compound; space group; method; result
ordered Cd0.2Mg0.3Hg0.5S0.8Te0.1Se0.1; Pm; DFT-PBEsol; "avg. distance from Hg to its 4 NNs 2.588 Å; avg. distance from Mg to its 4 NNs 2.525 Å"
Zn5HgS4Se2; Cm; DFT-PBEsol; "avg. distance from Hg to its 4 NNs 2.536 Å; avg. distance from Zn to its 4 NNs 2.368 Å"
Cd3HgZn2Te6; P1; DFT-PBEsol; avg. distance from Hg to its 4 NNs 2.816 Å
ordered Cd0.5Hg0.5InAlO4; Pm; DFT-PBE; "avg. distance from Hg to its 4 NNs 2.247 Å; avg. distance from Cd to its 4 NNs 2.196 Å"
ordered Cd0.5Zn0.25Hg0.25S0.25Se0.75; Pm; DFT-PBEsol; "avg. distance from Hg to its 4 NNs 2.651 Å; avg. distance from Zn to its 4 NNs 2.439 Å"
ordered Cd0.5Hg0.5S0.125Se0.125Te0.75; Pmm2; DFT-r2SCAN; avg. distance from Hg to its 4 NNs 2.796 Å
ordered Cd0.125Hg0.25Zn0.625S; Pm; DFT (LDA); "avg. distance from Hg to its 4 NNs 2.495 Å; avg. distance from Cd to its 4 NNs 2.475 Å"
HgZn2O3; Cm; DFT-PBEsol; avg. distance from Hg to its 4 NNs 2.231 Å
Mg6CdHgZn4O12; P1; DFT-PBEsol; avg. distance from Hg to its 4 NNs 2.239 Å
Mg3HgGe2Se8; C2; DFT-PBE; "avg. distance from Hg to its 4 NNs 2.720 Å; avg. distance from Mg to its 4 NNs 2.617 Å"
CdHg3Zn2Te6; P1; DFT-PBEsol; avg. distance from Hg to its 4 NNs 2.814 Å
ordered Cd0.6Hg0.2Zn0.2Te; P1; DFT-PBEsol; avg. distance from Hg to its 4 NNs 2.815 Å